{"formula": "wurtz-stannite Cu2HgSiSe4", "case": "W on the Hg site, 1 of 4 replaced", "xc": "HISS", "calculated widest gap in the density of states around EF [eV]": 0.401, "calculated HOMO-LUMO energy gap ΔEHL [eV]": 0.401, "net μ_spin per cell [μB]": 2, "max. atomic spin moment ms [μB]": 1.181}